Calculated properties

## Pt₂Pd₃Si₄ (platinum palladium silicide) (P3m1)
DFT-PBEsol results
volume: 15.8 Å³/atom

## F₅HHfK₂ (Amm2), at 16 gigapascals
DFT-PBEsol results
volume: 11.0 Å³/atom

## HgGaCl4 (P-1)
rev-vdW-DF2 results
volume: 26.9 Å³/atom

## InGa2Se4 (P-42m), +1.2% biaxial strain in the (100) plane
DFT-PBEsol results
volume: 27.0 Å³/atom